Simulation summary

## Ti2YSi2 in P-3m1
PET-OMat-S (machine-learned potential) results
lowest zone-center optical phonon frequency (negative if imaginary): 128.7 cm^-1